Simulation summary

With DFT-r2SCAN, we obtain for KAuH2F8 (C2/m) an energy above hull of 29 meV/atom, a cohesive energy of 2.98 eV/atom, a density of 3.74 g/cm³ and a formation energy with spin-orbit coupling of -1.674 eV/atom.